monoclinic C4H11N2O6P [P2_1] by r2SCAN+rVV10 -> distance to the next valence band 0.02 eV
tetragonal Cs4KF5 [I4/m] by DFT-r2SCAN -> distance to the next valence band 0.00 eV
α-anhydrous cadmium sulfate [Pmn2_1] by DFT-r2SCAN -> distance to the next valence band 0.00 eV
C10H16N2S2 [C2/c] by r2SCAN+rVV10 -> distance to the next valence band 0.00 eV
monoclinic C12H13N3O6 [P2_1] by r2SCAN+rVV10 -> distance to the next valence band 0.00 eV
C15H12N2O2S [P21] by r2SCAN+rVV10 -> distance to the next valence band 0.00 eV
CsKSnF6 [P312] by DFT-r2SCAN -> distance to the next valence band 0.00 eV
monoclinic Cs3RbV2O7 [C2/m] by DFT-r2SCAN -> distance to the next valence band 0.00 eV
triclinic C8H4FN3O3 [P-1] by r2SCAN+rVV10 -> distance to the next valence band 0.49 eV
tetragonal K2RaF4 [I4_1/amd] by DFT-r2SCAN -> distance to the next valence band 0.00 eV
trigonal Ba2PF [P3m1] by r2SCAN+rVV10 -> distance to the next valence band 0.07 eV
monoclinic Tl2ZrS3 [P2_1/m] by r2SCAN+rVV10 -> distance to the next valence band 0.43 eV
monoclinic LiBaBiSe3 [P2_1/m] by r2SCAN+rVV10 -> distance to the next valence band 0.19 eV
orthorhombic RbB3H8 [Cmcm] by DFT-r2SCAN -> distance to the next valence band 0.00 eV
orthorhombic zinc gallium oxide [Imma] by DFT-r2SCAN -> distance to the next valence band 0.13 eV
Na3Sc2V3O12 garnet by DFT-r2SCAN -> distance to the next valence band 0.00 eV
tetragonal SrCu2SiS4 [I-42m] by DFT-r2SCAN -> distance to the next valence band 0.74 eV
tetragonal SrMg3SiN4 [I4_1/a] by DFT-r2SCAN -> distance to the next valence band 0.00 eV
monoclinic KCdCl2F [P2_1/m] by r2SCAN+rVV10 -> distance to the next valence band 0.03 eV
rhombohedral Na2Hf(OH)6 [R-3] by r2SCAN+rVV10 -> distance to the next valence band 0.00 eV
orthorhombic calcium zirconium trioxide [Cmcm] by DFT-r2SCAN -> distance to the next valence band 0.18 eV
rhombohedral Ag3BiSe3 [R-3] by r2SCAN+rVV10 -> distance to the next valence band 0.07 eV
orthorhombic Ba4SrS5 [Immm] by r2SCAN+rVV10 -> distance to the next valence band 0.00 eV
monoclinic rubidium tellurite [C2/m] by DFT-r2SCAN -> distance to the next valence band 0.05 eV
triclinic SrLa2P2N6 [P-1] by DFT-r2SCAN -> distance to the next valence band 0.39 eV
monoclinic Sr2LaAgSe4 [P2/m] by r2SCAN+rVV10 -> distance to the next valence band 0.17 eV
monoclinic K2AgYBr6 [P2_1/c] by r2SCAN+rVV10 -> distance to the next valence band 0.00 eV
cubic Rb2LuCuCl6 [Fm-3m] by r2SCAN+rVV10 -> distance to the next valence band 0.00 eV
CsAg2SbCl6 [R3] by r2SCAN+rVV10 -> distance to the next valence band 0.00 eV
orthorhombic SrCaCdAs2 [Cmc2_1] by r2SCAN+rVV10 -> distance to the next valence band 0.00 eV
monoclinic arsenic dioxide [C2/c] by DFT-r2SCAN -> distance to the next valence band 0.01 eV
tetragonal Bi4Te2O9Br2 [P4mm] by r2SCAN+rVV10 -> distance to the next valence band 0.07 eV